Simulation summary

crystal; symmetry; case; functional; lattice constant a [angstrom]; lattice parameter b [angstrom]; c-axis length [angstrom]; ρ [g/cc]; average distance from each atom to its closest neighbor [angstrom]; min. Cl–1NN distance [angstrom]
triclinic C4Cl4S3; No. 2; at 1.5 GPa; r2SCAN+D3(BJ); 7.237; 7.636; 8.469; 2.296; 1.654; 1.687